DFT results

crystal	system	method	maximum restoring force on SiF [eV/Å]	outward z-displacement of SiF at the point of maximum force [Å]	polar ejection angle θ of SiF at the moment of escape [degrees]	in-plane translational energy of SiF on leaving the surface [eV]	ro-vibrational KE of SiF upon detachment from the surface [eV]	kinetic energy in the slab upon escape of the SiF species [eV]
Si(110) with an on-top H monolayer (one per top Si) in which F replaces H at an areal density of 9.6 nm⁻²	recoil ejection of SiF from the surface, recoil: 8.71 eV to whole SiF, direction: outward normal, Si-Si bonds to surface: 3, depth of group's Si below highest atom: 1.34 Å, cell: 1.25 nm², temperature: 0 K, one trajectory	r2SCAN molecular dynamics	3.85	1.03	45	0.46	0.04	0.91